DFT results

Cu(111) on TiO2(110) (brookite structure) by r2SCAN+rVV10 with HSE06 band edges -> electron barrier 0.437 eV
FePt(001) [P4/mmm] contact on GaN(11$\bar{2}$0) [P6$_3$mc] by r2SCAN+rVV10 with HSE06 band edges (remark: this method failed a lab check: a barrier's change between two metals on one substrate) -> electron barrier 0.793 eV, hole barrier 2.41 eV
TiN(100) [Fm$\bar{3}$m] contact on Rb$_2$P$_3$(111) [Fmmm] by r2SCAN+rVV10 with HSE06 band edges (remark: this method failed a lab check: a barrier's change between two metals on one substrate) -> electron barrier 0.621 eV, hole barrier 0.736 eV
Pnma FeB(001) on I41/a BaWO4(001) by r2SCAN+rVV10 with HSE06 band edges (remark: this method failed a lab check: a barrier's change between two metals on one substrate) -> electron barrier 1.83 eV, hole barrier 4.38 eV
Re(10$\bar{1}$0) [P6$_3$/mmc] contact on NdAlO$_3$(10$\bar{1}$1) [R$\bar{3}$c] by r2SCAN+rVV10 with HSE06 band edges (remark: this method failed a lab check: a barrier's change between two metals on one substrate; 4f levels left out) -> electron barrier 1.69 eV, hole barrier 3.99 eV
YNi$_2$(111) [Fd$\bar{3}$m] contact on GeO$_2$(101) [P4$_2$/mnm] by r2SCAN+rVV10 with HSE06 band edges (remark: this method failed a lab check: a barrier's change between two metals on one substrate) -> electron barrier -0.123 eV, hole barrier 3.87 eV
Fm-3m TiN(100) on I-42d CuBSe2(110) by r2SCAN+rVV10 with HSE06 band edges (remark: this method failed a lab check: a barrier's change between two metals on one substrate) -> electron barrier 0.819 eV, hole barrier 1.53 eV
Ir(001) coating on baddeleyite-structured ZrO$_2$(111) by r2SCAN+rVV10 with HSE06 band edges -> electron barrier 1.86 eV
TaO$_2$(100) [P4$_2$/mnm] contact on AlGaN$_2$(100) [Pmc2$_1$] [wurtzite (11-20)] by r2SCAN+rVV10 with HSE06 band edges (remark: this method failed a lab check: a barrier's change between two metals on one substrate) -> electron barrier 1.31 eV, hole barrier 3.08 eV
TiN(100) [Fm$\bar{3}$m] contact on LuNiSb(100) [F$\bar{4}$3m], coincidence cell 4 by r2SCAN+rVV10 with HSE06 band edges (remark: this method failed a lab check: a barrier's change between two metals on one substrate) -> electron barrier 0.275 eV, hole barrier 0.0694 eV
CuMnAs(110) [P4/nmm] contact on BaPdS$_2$(110) [Cmcm] by r2SCAN+rVV10 with HSE06 band edges (remark: this method failed a lab check: a barrier's change between two metals on one substrate) -> electron barrier -0.0962 eV, hole barrier 1.30 eV
P63/mmc Lu(0001) on R-3m Ba3Nb2O8(0001) by r2SCAN+rVV10 with HSE06 band edges (remark: this method failed a lab check: a barrier's change between two metals on one substrate) -> electron barrier 1.54 eV, hole barrier 4.65 eV
NiSb(10$\bar{1}$0) [P6$_3$/mmc] contact on InAs(110) [F$\bar{4}$3m] by r2SCAN+rVV10 with HSE06 band edges (remark: this method failed a lab check: a barrier's change between two metals on one substrate) -> electron barrier -0.283 eV, hole barrier 0.574 eV
CrO$_2$(100) [P4$_2$/mnm] contact on Mg$_3$NF$_3$(100) [Pm$\bar{3}$m] by r2SCAN+rVV10 with HSE06 band edges (remark: this method failed a lab check: a barrier's change between two metals on one substrate) -> electron barrier 3.82 eV, hole barrier 1.67 eV
ZrS$_3$ monolayer on an Ir(100) electrode by r2SCAN+rVV10 with HSE06 band edges (remark: the sheet didn't stay whole; this method failed a lab check: a barrier's change between two contacts, against spectra) -> electron barrier 0.306 eV, hole barrier 1.72 eV
film of NiGe on Si(111) by r2SCAN with HSE06 band edges -> electron barrier 0.482 eV, hole barrier 0.637 eV
P4/mmm TiAl(101) on R-3 Y6WO12(10-11) by r2SCAN+rVV10 with HSE06 band edges (remark: this method failed a lab check: a barrier's change between two metals on one substrate) -> electron barrier 0.208 eV, hole barrier 4.21 eV
HfN(100) [Fm$\bar{3}$m] contact on Cu$_3$PSe$_4$(010) [Pmn2$_1$] by r2SCAN+rVV10 with HSE06 band edges (remark: this method failed a lab check: a barrier's change between two metals on one substrate) -> electron barrier 0.377 eV, hole barrier 0.694 eV
Ti(0001) [P6$_3$/mmc] contact on Ba$_3$MgNb$_2$O$_9$(0001) [P$\bar{3}$m1] by r2SCAN+rVV10 with HSE06 band edges (remark: this method failed a lab check: a barrier's change between two metals on one substrate) -> electron barrier 0.283 eV, hole barrier 3.98 eV
Ag(001) on ZrO2(111) (baddeleyite structure) by r2SCAN+rVV10 with HSE06 band edges -> electron barrier 1.20 eV
Ag(111) [Fm$\bar{3}$m] contact on CaO(100) [Fm$\bar{3}$m] by r2SCAN+rVV10 with HSE06 band edges (remark: this method failed a lab check: a barrier's change between two metals on one substrate) -> electron barrier 3.06 eV, hole barrier 2.25 eV
Fd-3m LuIr2(100) on Pca21 ZrO2(100) by r2SCAN+rVV10 with HSE06 band edges (remark: this method failed a lab check: a barrier's change between two metals on one substrate) -> electron barrier 1.31 eV, hole barrier 4.19 eV
SnS$_2$ monolayer on a Td-WTe$_2$ electrode by r2SCAN+rVV10 with HSE06 band edges (remark: this method failed a lab check: a barrier's change between two contacts, against spectra) -> electron barrier 0.260 eV, hole barrier 2.20 eV
TiN(100) [Fm$\bar{3}$m] contact on MgSiAs$_2$(001) [I$\bar{4}$2d] by r2SCAN+rVV10 with HSE06 band edges (remark: this method failed a lab check: a barrier's change between two metals on one substrate) -> electron barrier 1.31 eV, hole barrier 0.451 eV
Ta(110) [Im$\bar{3}$m] contact on Ta$_2$O$_5$(100) [C2/c] by r2SCAN+rVV10 with HSE06 band edges (remark: this method failed a lab check: a barrier's change between two metals on one substrate) -> electron barrier 0.516 eV, hole barrier 4.17 eV; vs measured: Ta on Ta2O5: Schottky barrier for electrons 1.5 eV (passive film grown on the metal, in electrolyte, internal photoemission)
Mo(110) [Im$\bar{3}$m] contact on MoO$_3$(100) [Pnma] by r2SCAN+rVV10 with HSE06 band edges (remark: this method failed a lab check: a barrier's change between two metals on one substrate) -> electron barrier 0.139 eV, hole barrier 3.06 eV; vs measured: Mo on MoO3: Schottky barrier for electrons 0.19 eV (oxide or sulphide film on metal contact, Schottky emission I-V-T)
PtSi(011) [Pnma] contact on GeO$_2$(100) [P4$_2$/mnm] by r2SCAN+rVV10 with HSE06 band edges (remark: this method failed a lab check: a barrier's change between two metals on one substrate) -> electron barrier 0.313 eV, hole barrier 3.44 eV
Na(110) coating on baddeleyite-structured HfO$_2$(111) by r2SCAN+rVV10 with HSE06 band edges -> electron barrier 0.838 eV
film of Ir on Ge(110) by r2SCAN with HSE06 band edges -> electron barrier 0.518 eV, hole barrier 0.134 eV; vs measured: Ir on Ge: Schottky barrier for electrons 0.42 eV (300 K, n-type, highest reported value)
I4/mmm VNi3(101) on R-3m KBiS2(10-14) by r2SCAN+rVV10 with HSE06 band edges (remark: this method failed a lab check: a barrier's change between two metals on one substrate) -> electron barrier -0.758 eV, hole barrier 2.45 eV
Au(100) [Fm$\bar{3}$m] contact on LiI(100) [Fm$\bar{3}$m], coincidence cell 2 by r2SCAN+rVV10 with HSE06 band edges (remark: this method failed a lab check: a barrier's change between two metals on one substrate) -> electron barrier 2.90 eV, hole barrier 2.07 eV
InSe monolayer on a Nb$_2$CS$_2$ electrode by r2SCAN+rVV10 with HSE06 band edges (remark: this method failed a lab check: a barrier's change between two contacts, against spectra) -> electron barrier 1.57 eV, hole barrier 0.842 eV